* carbon dioxide (space group Pnma, No. 62), under an applied pressure of 1 GPa: r2SCAN+D3(BJ) theoretical band gap 7.41 eV
* CSe2 (space group P42/mnm): DD-RSH-CAM theoretical band gap 4.11 eV
* WCo7 (space group Fm-3m), +2% biaxial strain in the (001) plane: HSE06 theoretical band gap 0.00 eV
* RbKH2S2O6 (space group P1, No. 1), under uniaxial strain of +3% in the [001] direction: HSE06 theoretical band gap 6.43 eV
* La2AsN (space group P4/mmm, No. 123): HSEsol (remark: doubtful: the gap is so narrow that the bands may be crossed or inverted) theoretical band gap 0.09 eV
* TaNiPd (space group Pmmn): HSE06 theoretical band gap 0.00 eV
* chalcopyrite silver gallium disulfide, +3.6% (100) biaxial strain, out-of-plane dimension fixed: r2SCAN0 theoretical band gap 2.98 eV; vs expt.: unstrained AgGaS2 (I-42d): band gap 2.7 eV
* Ba2SrO3 (space group Immm, No. 71), chemically ordered, Imm2: r2SCAN theoretical band gap 2.57 eV
* Lu2VNiO6 (space group R-3): HSE06 theoretical band gap 2.62 eV
* Pd3Cu2In2 (space group R-3m, No. 166), (0001) plane strained biaxially by +0.5%: HSEsol theoretical band gap 0.00 eV
* NaIn2LaP2 (space group P-3m1, No. 164), fixed NaLi2LaP2 cell: PBEsol theoretical band gap 0.00 eV
* C13H6Se12 (space group P-1), on the lattice of C13H6S12: vdW-DF-cx theoretical band gap 0.00 eV